Calculations on one HF molecule in amorphous-phase SiO₂ with PBE0-D3(BJ) on r2SCAN+rVV10 geometries (remark: not checked against measurements; a learned potential made the glass) yield a dissolution energy at the most favourable site (referenced to the free gas, negative for binding, 5-cell median) of -0.40 eV.
With r2SCAN+rVV10, we obtain for one N2 molecule in amorphous organosilica (SiCOH) with a quarter of its siloxane linkages replaced by Si-CH₂-Si (represented by Si₃₂C₁₆O₄₈H₃₂) (remark: not checked against measurements; the glass is a bond-switching model) a dissolution energy at the most favourable site (referenced to the free gas, negative for binding, 5-cell median) of -0.27 eV and an E_sol + ΔZPE (lowest-energy site, free-gas reference, negative if bound, median of 5 cells) of -0.24 eV.
With r2SCAN+rVV10, we obtain for one H2 molecule in Si₂₇C₁₈O₄₅H₅₄ supercell representing low-k OSG (SiCOH) with 2 terminal methyls per 3 Si (remark: not checked against measurements; the glass is a bond-switching model) a dissolution energy at the most favourable site (referenced to the free gas, negative for binding, 5-cell median) of -0.11 eV and an E_sol + ΔZPE (lowest-energy site, free-gas reference, negative if bound, median of 5 cells) of -0.06 eV.